Formula	Symmetry	Theory	Shear modulus of elasticity [GPa]	Elastic modulus [GPa]	experiment
Cs3Ca2F7	I4/mmm	r²SCAN+rVV10	20	53	-
K2PbTe2	Cmc2_1, no. 36	r²SCAN+rVV10	6	15	-
Sr2Ti6O13	C2/m, no. 12	r²SCAN	64	167	-
Na3WN3	Cc	r²SCAN+rVV10	31	79	-
Ba3V2S8	R-3m, no. 166	r²SCAN+rVV10	19	51	-
MnP-type PdGe	Pnma, no. 62	LDA	57	151	-
Ca3Al2O6	R-3, no. 148	r²SCAN	55	143	Ca3Al2O6 (Pa-3): Young's modulus 145 GPa
HfFeSi	Pnma, no. 62	PBEsol	104	266	-